Computed values

r2SCAN run on NiAl (space group Pm-3m), dissolved Fe, rich limits set by the pure elements or spontaneous vacancies, ignoring other compounds (remark: this method missed its lab check; this route is in doubt) finished: equilibrium activation energy of diffusion by Ni vacancies, from its most stable site (Ni-rich) = 4.72 eV, equilibrium activation energy of diffusion by Ni vacancies, from its most stable site (Al-rich) = 2.82 eV